| crystal | space group | case | theory | remark | isotropic ⁷⁵As hyperfine coupling a [MHz] | axial ⁷⁵As hyperfine coupling b (A∥ = a + 2b) [MHz] |
|---|---|---|---|---|---|---|
| zinc-blende GaAs | - | Ir incorporated on the Ga sublattice (IrGa), charge 0, spin 1, about Cs symmetry, nucleus: As with 1 Ir at 2.40 Å and 3 Ga at 2.45 to 2.49 Å, 2.4 Å from the atom with the most spin, mean of 2 alike | HSE06 | the ground state is unsure; the isotropic part lacks core polarization; in a test radical the isotropic part was over 25% off the all-electron value | 61.2 | 15.6 |
| wurtzite GaN | - | Ca–As defect pair (CaGa–AsN), charge 0, spin 1/2, about C3v symmetry, nucleus: As with 3 Ga at 2.28 Å and 1 Ca at 2.63 Å, part of the defect and with the most spin | HSE06 | the isotropic part lacks core polarization; in a test radical the isotropic part was over 25% off the all-electron value | -0.48 | 235 |
| quartz (SiO₂) | P3₂21 | S–As defect pair (SO–AsSi), charge 0, spin 1/2, about C1 symmetry, nucleus: As with 3 O at 1.75 to 1.79 Å and 1 S at 2.34 Å, part of the defect, 2.34 Å from the atom with the most spin | DD-PBE0 on HSE06 geometries | the isotropic part lacks core polarization | 3392 | 75.1 |
| beta-Ga₂O₃ | - | As incorporated on the Ga sublattice (AsGa), charge +1, spin 1/2, on the Ga site with 4 O at a mean 1.84 Å, about Cs symmetry, nucleus: As with 4 O at 1.77 to 1.92 Å, part of the defect and with the most spin | DD-PBE0 on HSE06 geometries | this charge is never the stable one; the isotropic part lacks core polarization | 4826 | 61.0 |